Simulation summary

Q: What does r²SCAN give for SbSO3F (P21/m, no. 11)?
A: The ΔHf is -1.54 eV/atom.

Task: estimate the PET-MAD-S 1.6 (machine-learned potential) result for Sr2GeO4 (strontium orthogermanate) (I4/mmm, no. 139) (+1.5% (001) biaxial strain).
Answer: strain energy per atom 3.768 meV atom⁻¹ and mean in-plane normal stress in the tension-positive convention 3.013 GPa

Task: estimate the MS-B86bl result for Ru3Sb (P63/mmc, no. 194).
Answer: density of electronic states g(E) within roughly 0.2 eV on either side of the Fermi level 1.513 states/eV per atom

Q: What does Stillinger-Weber (force field) give for ordered Cd0.6Hg0.4Te (Imm2, no. 44) (remark: without LO-TO splitting)?
A: The highest optical phonon frequency at Γ is 200 cm⁻¹.

Task: estimate the HSE06 result for In3Al2As2Bi3 (Imm2, no. 44).
Answer: computed VBM–CBM gap 0.00 eV

Q: What does PET-MAD-S 1.6 (machine-learned potential) give for Fr3Cs3H2F4 (C2/m)?
A: The ΔHf is -1.92 eV/atom.

Task: estimate the r²SCAN result for ZrNbAs (I4/mmm) (on the lattice of ZrNbSb).
Answer: density of electronic states g(E) within roughly 0.2 eV on either side of the Fermi level 0.542 states/eV per atom

Task: estimate the r²SCAN result for Au2Sn3In (P-6m2, no. 187).
Answer: ρλ product along [001] 7.259 10⁻¹⁶ Ω m²

Task: estimate the GGA-PBEsol result for Sr2CrO2Cl2 (I4/mmm, no. 139) (remark: not the ground state).
Answer: Debye temperature (elastic) 382.9 K

Q: What does HSE06 give for BaCu2Al (R-3m, no. 166) (+2.25% [0001] uniaxial strain)?
A: The atomic volume is 24.0 Å³/atom.

Task: estimate the SCAN+rVV10 result for LiMgHgSb (F-43m, no. 216) (remark: doubtful: the gap is so narrow that the bands may be inverted).
Answer: CBM effective mass 0.11 m_0

Q: What does HISS give for PtPdSe4 (C2/m, no. 12) (-0.75% (100) biaxial strain)?
A: The computed VBM–CBM gap is 0.00 eV.

Q: What does TM give for Zr4InGa (I422)?
A: The density of electronic states g(E) within roughly 0.2 eV on either side of the Fermi level is 1.022 states/eV per atom.

Q: What does r²SCAN give for In4Co (I4/mmm, no. 139) (remark: without LO-TO splitting)?
A: The highest optical phonon frequency at Γ is 182 cm⁻¹.

Q: What does MACE-MPA-0 (machine-learned potential) give for Si2Ge3C (Imm2, no. 44) (under +1.5% shear between [010] and [100])?
A: The strain energy per atom is 0.304 meV atom⁻¹ and the shear stress σs is 0.364 GPa.

Q: What does r²SCAN give for Ca3SbCl3 (Pm-3m, no. 221)?
A: The theoretical density is 2.747 g/cm^3, the mean nearest-neighbour (NN) spacing is 2.975 Å, the unit-cell edge length a is 5.949 Å and the mean separation ⟨d⟩ between chlorine and its 4 closest neighbors is 2.975 Å.